{"formula": "zircon-type hafnium(IV) silicate", "case": "Hf-site Mn, +2 charge state, S = 5/2, symmetry close to Cs", "xc": "r2SCAN on HSE06 geometries", "net spin magnetization summed over all Hf sites [electrons]": -0.01, "net spin magnetization summed over all Mn sites [electrons]": 2.88, "net spin magnetization summed over all O sites [electrons]": 2.14, "net spin magnetization summed over all Si sites [electrons]": -0.01}